Q: What does r²SCAN give for GaAs [F-43m] (in biaxial tension in (110), equal strains in the plane, free along its normal)?
A: The average in-plane true stress at 0.8% biaxial strain is 1.27 GPa, the average in-plane true stress at 2% biaxial strain is 3.05 GPa, the average in-plane true stress at 4% biaxial strain is 5.68 GPa, the average in-plane true stress at 6% biaxial strain is 7.86 GPa, the average in-plane true stress at 8% biaxial strain is 9.60 GPa and the average in-plane true stress at 10% biaxial strain is 10.9 GPa.

Q: What does r²SCAN give for Ir [Fm-3m] (in biaxial tension in (111), equal strains in the plane, free along its normal)?
A: The average in-plane true stress at 0.8% biaxial strain is 6.41 GPa, the average in-plane true stress at 2% biaxial strain is 14.8 GPa, the average in-plane true stress at 4% biaxial strain is 26.0 GPa and the average in-plane true stress at 6% biaxial strain is 34.2 GPa.

Q: What does RPBE give for gallium(III) oxide (Ga$_{2}$O$_{3}$) [C2/m] (β-Ga2O3-type structure, b < c < a, β = 104°, equibiaxial tensile strain in the (001) plane, relaxed along the plane normal) (remark: past the first instability in r2SCAN)?
A: The average in-plane true stress at 6% biaxial strain is 15.8 GPa, the average in-plane true stress at 8% biaxial strain is 19.2 GPa, the average in-plane true stress at 8.4% biaxial strain is 19.4 GPa, the average in-plane true stress at 9% biaxial strain is 19.1 GPa and the average in-plane true stress at 10% biaxial strain is 17.8 GPa.

Q: What does RPBE give for tungsten (W) [Im$\bar{3}$m] (biaxial tension, ε$_{xx}$ = ε$_{yy}$, σ$_{zz}$ = 0, z ⊥ (100))?
A: The average in-plane true stress at 9% biaxial strain is 31.0 GPa, the average in-plane true stress at 9.5% biaxial strain is 30.2 GPa and the average in-plane true stress at 10% biaxial strain is 27.3 GPa.

Q: What does PBEsol give for tantalum nitride (TaN) [P$\bar{6}$m2] (WC prototype, isotropic in-plane tensile strain in (0001), out-of-plane dimension relaxed)?
A: The average in-plane true stress at 0.8% biaxial strain is 6.44 GPa, the average in-plane true stress at 2% biaxial strain is 15.3 GPa, the average in-plane true stress at 4% biaxial strain is 28.2 GPa, the average in-plane true stress at 6% biaxial strain is 38.9 GPa, the average in-plane true stress at 8% biaxial strain is 47.6 GPa and the average in-plane true stress at 10% biaxial strain is 54.5 GPa.

Q: What does PBEsol give for ruthenium aluminide (RuAl) [Pm$\bar{3}$m] (biaxial tension, ε$_{xx}$ = ε$_{yy}$, σ$_{zz}$ = 0, z ⊥ (110))?
A: The average in-plane true stress at 0.8% biaxial strain is 3.24 GPa, the average in-plane true stress at 2% biaxial strain is 7.62 GPa, the average in-plane true stress at 4% biaxial strain is 13.8 GPa and the average in-plane true stress at 6% biaxial strain is 18.5 GPa.

Q: What does RPBE give for CoSi2 [Fm-3m] (fluorite-type structure, in biaxial tension in (111), equal strains in the plane, free along its normal)?
A: The average in-plane true stress at 0.8% biaxial strain is 2.47 GPa, the average in-plane true stress at 2% biaxial strain is 6.03 GPa and the average in-plane true stress at 4% biaxial strain is 11.5 GPa.

Task: estimate the PBEsol result for titanium nitride (TiN) [Fm$\bar{3}$m] (biaxial tension, ε$_{xx}$ = ε$_{yy}$, σ$_{zz}$ = 0, z ⊥ (110)) (remark: past the first instability in r2SCAN).
Answer: average in-plane true stress at 22% biaxial strain 60.6 GPa, average in-plane true stress at 24% biaxial strain 60.3 GPa, average in-plane true stress at 26% biaxial strain 59.6 GPa and average in-plane true stress at 28% biaxial strain 58.7 GPa